Simulation summary

Formula, Space group, System, Functional, Aluminum-27 nuclear quadrupole coupling eQV_zz/h [MHz], net spin within the atom's Voronoi cell [electrons]
wurtzite AlN, P63mc, "Hf on Al's site next to S on N's site, charge +1, spin 1/2, about Cs symmetry, nucleus: Al with 3 N at 1.85 to 1.86 Å and 1 S at 2.21 Å, 3.83 Å from the atom with the most spin", r²SCAN on HSE06 geometries, 10.7, 0.026